First-principles data

Within r2SCAN meta-GGA, Cs substituting for Ba in BaCuZnAs2 (I-4m2) (1 in 5) (remark: doubtful: it includes the strain energy of another functional's geometry) is found to have a substitution energy of 2.18 eV.

Mn$_{\mathrm{Li}}$ (site 2 of 3) in Li$_6$O$_2$ClBr (P4/mmm, no. 123) (1 in 18) was studied in r2SCAN meta-GGA, where its substitution energy equals 2.85 eV.